Computed values

HISS predicts that ZrAg3KSe4 in P-43m (under uniaxial strain of -0.8% in the [110] direction) (remark: without LO-TO splitting) has a top zone-centre optical mode of 290 1/cm.